First-principles data

Task: estimate the DFT (PBE) result for Ga5AlN6 (#8).
Answer: lattice constant a 11.80 Å, lattice constant b 3.203 Å and lattice constant c 7.610 Å

Task: estimate the DFT (PBE) result for ZnAl6SnN8 (#6).
Answer: lattice constant a 5.167 Å, lattice constant b 6.373 Å and lattice constant c 5.541 Å

Task: estimate the DFT (PBE) result for the point defect Al_Cd (site 4 of 5) in MgCd5S3Te3 (#6) (10% Al).
Answer: theoretical widest gap near the Fermi level 0.628 eV and theoretical gap between filled and empty levels 0.000 eV

Q: What does DFT (PBE) give for a neutral Sr vacancy in SrIrO3 (Cmcm) (30-atom cell)?
A: The mean outward shift of the defect site's first shell of neighbours is 0.070 Å and the largest shift of a host atom is 0.211 Å.

Q: What does DFT (PBE) give for ordered Si0.75Ge0.25O2 (#65)?
A: The theoretical widest gap near the Fermi level is 3.549 eV and the theoretical gap between filled and empty levels is 3.549 eV.

Task: estimate the DFT (PBE) result for the (11-20) surface of wurtzite CdS (10.5 Å film).
Answer: mean distance to the nearest neighbour 2.522 Å, distance between the film's outermost nuclei 8.680 Å and shortest distance between two atoms 2.472 Å

Q: What does B3LYP give for Pb2HfSnO6 (Amm2)?
A: The theoretical band gap is 3.94 eV.

Task: estimate the DFT (r2SCAN) result for Hf4Zr2C5N (Cm).
Answer: mean distance from N to its 6 nearest neighbours 2.329 Å and mean distance from C to its 6 nearest neighbours 2.320 Å